DFT results

At the r2SCAN level, CaLa2Au4Sn3 in P3m1, no. 156 shows a D_calc of 9.44 g/cc, an E_compound − E_competing phases of 53 meV per atom, an energy of cohesion of 4.13 eV/atom and a DOS at E_F of 0.28 per eV per atom. At the r2SCAN level, ZnBe2N2 in P4_2/nmc, no. 137 shows a D_calc of 4.41 g/cc, an E_compound − E_competing phases of 4 meV per atom and an energy of cohesion of 4.55 eV/atom. At the r2SCAN level, K3NbO4 in I-42m, no. 121 shows a D_calc of 2.86 g/cc and an energy of cohesion of 4.89 eV/atom. At the r2SCAN+U level, Sr2MnTcO6 in P4/mmm, no. 123 shows a D_calc of 5.96 g/cc, an E_compound − E_competing phases of 13 meV per atom and a DOS at E_F of 0.19 per eV per atom.